compound & space group & case & functional & lowest optical phonon at the zone centre (negative if imaginary) [cm⁻¹] & mean electronic relative permittivity \\
\hline
ZrSn$_{3}$C$_{4}$ & P-43m & +1.5% uniaxial strain along [001] & PBEsol & 124.9 & 11.20 \\